Calculations on Fe$_4$Ni$_3$ (P$\bar{1}$) with r2SCAN meta-GGA yield a formation enthalpy of -0.06 eV/atom.
Calculations on Sc$_2$Ni$_2$Sn (P4/mbm) with DFT (PBEsol) yield a formation enthalpy of -0.64 eV/atom.
With r²SCAN+rVV10, we obtain for CsErS2 (R-3m) a formation enthalpy of -2.17 eV/atom.
Experimentally, Gd2W3O12 (C2/c) has a formation enthalpy of -4607 kJ/mol (298 K). Calculations on Gd2W3O12 (Pbcn) with r2SCAN meta-GGA yield a formation enthalpy of -2.81 eV/atom.
Experiment gives ZrS2 (P-3m1) a formation enthalpy of -577.4 kJ/mol (hexagonal, 298 K). With r²SCAN+D4, we obtain for 1T-ZrS$_2$ a formation enthalpy of -1.80 eV/atom.
With r2SCAN meta-GGA, we obtain for La(CN$_2$)Cl (P2$_1$/m) a formation enthalpy of -1.47 eV/atom.
With r2SCAN meta-GGA, we obtain for Mg3MnNi2 (Fd-3m) a formation enthalpy of -0.17 eV/atom.
With r2SCAN meta-GGA, we obtain for TiIn3 (I4/mmm) a formation enthalpy of -0.13 eV/atom.
With r2SCAN meta-GGA, we obtain for Mg$_4$CdSe$_5$ (I$\bar{4}$) a formation enthalpy of -1.33 eV/atom.
With r2SCAN meta-GGA, we obtain for Zr$_3$TiO$_8$ (I$\bar{4}$2m) a formation enthalpy of -3.62 eV/atom.
With r2SCAN meta-GGA, we obtain for Rb$_2$PaF$_7$ (C2/c) a formation enthalpy of -3.77 eV/atom.
With r2SCAN meta-GGA, we obtain for Sc$_2$AlB$_6$ (Pbam) a formation enthalpy of -0.69 eV/atom.
With r2SCAN meta-GGA, we obtain for Sc2CoSi2 (C2/m) a formation enthalpy of -0.82 eV/atom.
With HSE06 hybrid DFT, we obtain for ZnBeSi$_2$N$_4$ (I$\bar{4}$) a formation enthalpy of -1.04 eV/atom.
Calculations on Y2Cu2Se (R-3m) with HSE06 hybrid DFT yield a formation enthalpy of -0.90 eV/atom.
Calculations on CaAlTaO$_5$ (C2/c) with r2SCAN meta-GGA yield a formation enthalpy of -3.32 eV/atom.
Calculations on PrMo$_2$Si$_2$C (P4/mmm) with r2SCAN meta-GGA yield a formation enthalpy of -0.48 eV/atom.
Calculations on ZrNb$_2$C (Cmmm) with r2SCAN meta-GGA yield a formation enthalpy of -0.44 eV/atom.
With r²SCAN+rVV10, we obtain for CdZnPb2As4 (I-4) a formation enthalpy of -0.06 eV/atom.
With r²SCAN+rVV10, we obtain for InSbSe (Pnma) a formation enthalpy of -0.46 eV/atom.
Calculations on Hg$_2$GeSiAs$_4$ (I$\bar{4}$) with r2SCAN meta-GGA yield a formation enthalpy of -0.02 eV/atom.
Calculations on ScNbN$_2$ (P6$_3$/mmc) with r2SCAN meta-GGA yield a formation enthalpy of -1.87 eV/atom.
With r²SCAN+rVV10, we obtain for HfMoTc (Cmcm) a formation enthalpy of -0.27 eV/atom.
Calculations on La$_2$Be$_2$O$_5$ (C2/c) with r²SCANh yield a formation enthalpy of -3.39 eV/atom.
With rev-vdW-DF2, we obtain for Rh$_7$Pt$_2$ (P$\bar{3}$1m) a formation enthalpy of -0.01 eV/atom.
With r2SCAN meta-GGA, we obtain for MnFe4Si3 (Im-3m) a formation enthalpy of -0.25 eV/atom.
Calculations on Na$_3$Co$_2$AlO$_6$ (P$\bar{3}$m1) with r²SCAN+U yield a formation enthalpy of -1.98 eV/atom.
Calculations on CuMg$_2$InSe$_4$ (Pmn2$_1$) with HSE06 hybrid DFT yield a formation enthalpy of -0.99 eV/atom.
With r2SCAN meta-GGA, we obtain for YRh$_3$As$_2$ (Pmmn) a formation enthalpy of -0.94 eV/atom.
Calculations on RuSn (P2$_1$3) with r2SCAN meta-GGA yield a formation enthalpy of -0.03 eV/atom.
Calculations on Sm5Pt2Te2 (Cmcm) with r2SCAN meta-GGA yield a formation enthalpy of -1.32 eV/atom.
Calculations on Ba3Ta2O7 (I4/mmm) with r2SCAN meta-GGA yield a formation enthalpy of -3.10 eV/atom.